{"formula": "LiTl2YbCl6", "sg": "P21/c", "xc": "r²SCAN+rVV10", "electrons per atom (filled shells, Cl 3p)": 5.5, "band centre from the valence band top (filled shells, Cl 3p) [eV]": -1.76}
{"formula": "GaTi2N", "sg": "R3m, #160", "xc": "r²SCAN", "electrons per atom (filled shells, Ti 3d)": 2.7, "band centre from the Fermi level (filled shells, Ti 3d) [eV]": -2.51, "electrons per atom (filled shells, Ga 4s)": 1.2, "band centre from the Fermi level (filled shells, Ga 4s) [eV]": -6.22, "electrons per atom (filled shells, Ga 4p)": 2.3, "band centre from the Fermi level (filled shells, Ga 4p) [eV]": -2.96}
{"formula": "Bi2Sr3O", "sg": "Pbam, #55", "xc": "r²SCAN+rVV10", "electrons per atom (filled shells, Bi 6s)": 1.8, "band centre from the Fermi level (filled shells, Bi 6s) [eV]": -10.75, "electrons per atom (filled shells, Bi 6p)": 4.4, "band centre from the Fermi level (filled shells, Bi 6p) [eV]": -2.13, "electrons per atom (filled shells, O 2p)": 5.4, "band centre from the Fermi level (filled shells, O 2p) [eV]": -3.02}
{"formula": "PdSr", "sg": "Pnma, #62", "xc": "r²SCAN", "electrons per atom (filled shells, Pd 4d)": 9.7, "band centre from the Fermi level (filled shells, Pd 4d) [eV]": -2.33}
{"formula": "Ni9Hf2La", "sg": "R-3m, #166", "xc": "r²SCAN", "electrons per atom (filled shells, Ni 3d)": 8.8, "band centre from the Fermi level (filled shells, Ni 3d) [eV]": -1.98}
{"formula": "FeCoCl4", "sg": "P-42c, #112", "xc": "r²SCAN+U+rVV10", "electrons per atom (filled shells, Co 3d)": 7.2, "band centre from the valence band top (filled shells, Co 3d) [eV]": -3.73, "electrons per atom (filled shells, Fe 3d)": 6.2, "band centre from the valence band top (filled shells, Fe 3d) [eV]": -3.71, "electrons per atom (filled shells, Cl 3p)": 5.6, "band centre from the valence band top (filled shells, Cl 3p) [eV]": -2.89}
{"formula": "SrN2H4", "sg": "I41/amd, #141", "xc": "r²SCAN", "electrons per atom (filled shells, N 2p)": 4.5, "band centre from the valence band top (filled shells, N 2p) [eV]": -2.60, "electrons per atom (filled shells, H 1s)": 0.4, "band centre from the valence band top (filled shells, H 1s) [eV]": -5.78}
{"formula": "Al2MnCuBa2F14", "sg": "C2/c, #15", "xc": "r²SCAN+U", "electrons per atom (filled shells, Ba 5p)": 5.9, "band centre from the valence band top (filled shells, Ba 5p) [eV]": -10.66, "electrons per atom (filled shells, Cu 3d)": 9.1, "band centre from the valence band top (filled shells, Cu 3d) [eV]": -1.80, "electrons per atom (filled shells, Mn 3d)": 5.1, "band centre from the valence band top (filled shells, Mn 3d) [eV]": -1.76}
{"formula": "Tl6OSe2", "sg": "C2/m", "xc": "r²SCAN+rVV10", "electrons per atom (filled shells, Tl 6s)": 1.7, "band centre from the valence band top (filled shells, Tl 6s) [eV]": -5.36, "electrons per atom (filled shells, Tl 6p)": 1.0, "band centre from the valence band top (filled shells, Tl 6p) [eV]": -3.68, "electrons per atom (filled shells, O 2p)": 4.9, "band centre from the valence band top (filled shells, O 2p) [eV]": -2.92}
{"formula": "C13H9BrOS", "sg": "P21, #4", "xc": "r²SCAN+rVV10", "electrons per atom (filled shells, C 2p)": 2.8, "band centre from the valence band top (filled shells, C 2p) [eV]": -4.74, "electrons per atom (filled shells, H 1s)": 0.7, "band centre from the valence band top (filled shells, H 1s) [eV]": -6.02, "electrons per atom (filled shells, O 2p)": 4.6, "band centre from the valence band top (filled shells, O 2p) [eV]": -3.01}
{"formula": "USiO4", "sg": "I41/amd", "xc": "r²SCAN+U", "electrons per atom (filled shells, U 6d)": 1.4, "band centre from the valence band top (filled shells, U 6d) [eV]": -5.17, "electrons per atom (filled shells, U 5f)": 2.6, "band centre from the valence band top (filled shells, U 5f) [eV]": -1.02, "electrons per atom (filled shells, Si 3p)": 0.8, "band centre from the valence band top (filled shells, Si 3p) [eV]": -5.94}
{"formula": "Fe3Mo2Si", "sg": "P63/mmc, #194", "xc": "r²SCAN", "electrons per atom (filled shells, Mo 4d)": 5.4, "band centre from the Fermi level (filled shells, Mo 4d) [eV]": -2.62, "electrons per atom (filled shells, Fe 3d)": 6.7, "band centre from the Fermi level (filled shells, Fe 3d) [eV]": -2.87, "electrons per atom (filled shells, Si 3p)": 3.1, "band centre from the Fermi level (filled shells, Si 3p) [eV]": -4.56}
{"formula": "CdPd5Se", "sg": "P4/mmm, #123", "xc": "r²SCAN", "electrons per atom (filled shells, Pd 4d)": 9.4, "band centre from the Fermi level (filled shells, Pd 4d) [eV]": -2.68, "electrons per atom (filled shells, Cd 4d)": 10, "band centre from the Fermi level (filled shells, Cd 4d) [eV]": -8.59, "electrons per atom (filled shells, Se 4p)": 4.2, "band centre from the Fermi level (filled shells, Se 4p) [eV]": -5.71}
{"formula": "AuCaSrAs", "sg": "F-43m, #216", "xc": "r²SCAN+rVV10", "electrons per atom (filled shells, Au 5d)": 9.9, "band centre from the valence band top (filled shells, Au 5d) [eV]": -4.40, "electrons per atom (filled shells, As 4s)": 1.8, "band centre from the valence band top (filled shells, As 4s) [eV]": -10.21, "electrons per atom (filled shells, As 4p)": 4.7, "band centre from the valence band top (filled shells, As 4p) [eV]": -1.98}
{"formula": "KAs", "sg": "P212121, #19", "xc": "r²SCAN+rVV10", "electrons per atom (filled shells, K 3p)": 6.0, "band centre from the valence band top (filled shells, K 3p) [eV]": -14.78, "electrons per atom (filled shells, As 4s)": 1.7, "band centre from the valence band top (filled shells, As 4s) [eV]": -10.24, "electrons per atom (filled shells, As 4p)": 3.9, "band centre from the valence band top (filled shells, As 4p) [eV]": -2.22}
{"formula": "Sn3Zn2La2", "sg": "Cmcm, #63", "xc": "r²SCAN", "electrons per atom (filled shells, La 5d)": 2.3, "band centre from the Fermi level (filled shells, La 5d) [eV]": -2.36, "electrons per atom (filled shells, La 4f)": 0.2, "band centre from the Fermi level (filled shells, La 4f) [eV]": -1.46, "electrons per atom (filled shells, Zn 3d)": 10, "band centre from the Fermi level (filled shells, Zn 3d) [eV]": -7.90}